Computed values

Formula	Space group	System	Method	Mean atomic volume [Å^3/atom]
rhombohedral In1 O3 Sc1	R3c, no. 161	-0.5% biaxial strain parallel to (10-10)	r²SCAN	12.2
trigonal Co2 Ir1 Ni1	P3m1, no. 156	-	MACE-MPA-0 (machine-learned potential)	12.1